DFT results

β-silicon nitride, N-site Sb (Sb(N)), charge -3, spin 1/2, on the N site with 3 Si at a mean 1.74 Å, about C1 symmetry, nucleus: N with 3 Si at 1.71 to 1.78 Å, 4.25 Å from the atom with the most spin; PBEsol on HSE06 geometries (remark: this charge is never the stable one); isotropic part of the nitrogen-14 hyperfine tensor 12.2 MHz; ¹⁴N anisotropic hyperfine constant b (A∥ = a + 2b) 1.64 MHz; quadrupolar coupling constant CQ for nitrogen-14 -2.04 MHz; Voronoi atomic spin population ρ 0.039 electrons